Computed values

initially bare W(110), after adding 14.2 O per nm², one impact of a neutral 15 eV Ar atom, incident along the normal, aimed at a point 0.1 Å from the middle of the widest gap between the top atoms, on a line that passes 1.47 Å from O 1.2 Å above the top and 1.59 Å from O 1.2 Å above the top, slab at 0 K, depths below the host's highest atom, negative above it by r2SCAN molecular dynamics (remark: one trajectory, not a mean) → E$_{k}$(slab) after 1.3 fs 0.00 eV, E$_{k}$(slab) after 8.9 fs 0.00 eV, E$_{k}$(slab) after 16.6 fs 0.04 eV, E$_{k}$(slab) after 26.3 fs 1.12 eV, E$_{k}$(slab) after 45.3 fs 3.57 eV, E$_{k}$(slab) after 47.5 fs 3.70 eV